Crystal	Space group	Functional	Result
Sc4TiCu5	No. 123	r2SCAN	C_abs/V of a small sphere in water (400–700 nm) 25 μm²/μm³; C_abs/V of a small sphere in water (700–1350 nm) 8.9 μm²/μm³
KV5Se8	No. 8	r2SCAN	E_hull 0.0 meV/atom; cohesive energy 4.25 eV atom⁻¹; crystallographic density Dx 5.14 g/cm^3
Sc4Pd2ZnGa	No. 166	r2SCAN	ρλ along the worst axis 11.1 ×10⁻¹⁶ Ω m²
AgMn(SO4)2	No. 12	r2SCAN+U	n-type DOS effective mass 8.1 m_e; effective conduction band density of states (300 K) 5.7e+20 cm⁻³; gap to the next-higher conduction band in the same spin channel 2.51 eV; effective mass of holes 3.9 m_e; hole density-of-states effective mass 7.8 m_e; effective density of states in the valence band at room temperature 5.4e+20 cm⁻³
MnSnSe4	No. 12	r2SCAN+rVV10	electronic density of states N(EF) with SO coupling 0.14 per eV per atom
Li2CuNiF6	No. 14	r2SCAN+U	E_hull 26 meV/atom; crystallographic density Dx 4.13 g/cm^3
CaLa2Pd2	No. 127	r2SCAN	shear modulus 10.8 GPa; E 30.4 GPa; negative ratio of transverse to axial strain 0.41; crystallographic density Dx 6.50 g/cm^3; bulk modulus of elasticity 54.9 GPa; Ranganathan–Ostoja-Starzewski anisotropy index 3.3
C2H4O	No. 14	r2SCAN+rVV10	O-site Vzz -21.3 ×10²¹ V/m²; quadrupole asymmetry parameter for oxygen 0.26; O NQCC (absolute value) 13.2 MHz; position of the highest-frequency peak in the oxygen NQR spectrum 3.91 MHz
Rb6H2ICl3	No. 12	r2SCAN+rVV10	electron mass parallel to the b-axis 0.65 m_e; electron effective mass at 3° from the normal to the ab plane 0.75 m_e; electron m* at 3° relative to the a axis 1.7 m_e
Ta2Ni2Rh	No. 127	r2SCAN	reflectance at a wavelength of 450 nm 53 %; reflectance at a wavelength of 550 nm 48 %; reflectance at a wavelength of 633 nm 47 %; reflectance at a wavelength of 650 nm 48 %
CsLuUS5	Cmcm	r2SCAN+rVV10	n-type DOS effective mass 7.6 m_e; effective conduction band density of states (300 K) 5.3e+20 cm⁻³; gap to the next-higher conduction band in the same spin channel 0.03 eV; effective mass of holes 3.7 m_e; hole density-of-states effective mass 5.3 m_e; effective density of states in the valence band at room temperature 3e+20 cm⁻³
ScHf3Zr2	No. 189	r2SCAN	computed band gap including spin-orbit coupling 0.00 eV